Computed values

## Na2H3CO4F (P21/m, #11), biaxially strained by -2% in the (010) plane
r2SCAN results
energy relative to the unstrained structure: 3.591 meV atom⁻¹
avg. in-plane stress (+ = tension): -2.710 GPa

## BaCaHf2O6 (P4/mmm)
PBEsol results
remark: doubtful: it includes the strain energy of another functional's geometry
heat of formation: -3.37 eV per atom

## MnCd2S3 (I-4m2), on the lattice of MnHg2S3
PBEsol results
mean nearest-neighbour distance: 2.447 Å
⟨d⟩ from the Cd site to its 4 NNs: 2.527 Å

## TaSiCSn (Pmm2, #25), biaxially strained by -1.6% in the (001) plane
PET-OMat-S (machine-learned potential) results
energy relative to the unstrained structure: 6.488 meV atom⁻¹
avg. in-plane stress (+ = tension): -3.843 GPa